Calculated properties

Within B3LYP-D4/C-PCM, the first transition state in the aqueous cleavage of the Mo-O bond of MoO2(OH)-OMoO2OH (a cluster model of MoO3) by F⁻ (6 further explicit waters, etchant at 1 mol/L, a path on which the metal first binds the new group; at this point: Mo-F forms and H transfer) is found to have a d(Mo–O) for the bond to the leaving group of 1.875 Å, an absolute value of the imaginary frequency of 370 cm⁻¹, a length of the forming Mo–F bond of 2.444 Å and a ∠(incoming group···central atom–leaving group) of 76 deg.

the gas-phase reaction MoO$_{2}$(OH)Br + H$_{2}$O → MoO$_{2}$(OH)$_{2}$ + HBr was studied in ωB97X-D3(BJ), where its interatomic distance R(Mo-O) of the newly created bond in the first product equals 1.87 Å, its Mayer bond index for the Mo-O bond formed in the first product equals 0.94, its Hirshfeld partial charge on the Mo atom of the first product equals 1.02 e, its newly formed H–Br bond distance in product 2 equals 1.42 Å and its Mayer bond order (MBO) of the newly formed H–Br bond in the second product equals 0.99.

Within B3LYP-D4/C-PCM, the second TS in the aqueous Mo-O bond-breaking reaction between H$_{3}$PO$_{4}$ and the MoO$_{2}$(OH)-OMoO$_{2}$OH cluster model of MoO$_{3}$ (1 further explicit water, etchant at 1 mol/L, a path on which the metal first binds the new group; at this point: Mo-O breaks and H transfer) is found to have a d(Mo–O) for the bond to the leaving group of 2.201 Å and an absolute value of the imaginary frequency of 583 cm⁻¹.

the reactant complex of the gas-phase ligand exchange MoO2(acac)2 + AlCl3 → MoO2(acac)Cl + Al(acac)Cl2 (singlet; acac: acetylacetonate) was studied in ωB97X-V, where its length of the Mo–O bond that is cleaved in the reaction equals 1.94 Å, its Mayer bond order of the Mo–O bond broken in the reaction equals 1.16, its length of the Al–Cl bond that is cleaved in the reaction equals 2.14 Å, its Mayer bond order of the Al–Cl bond broken in the reaction equals 1.05, its d(Mo–Cl) for the bond formed by the reaction equals 4.18 Å and its Mo–Cl Mayer BO (bond made in the reaction) equals 0.00.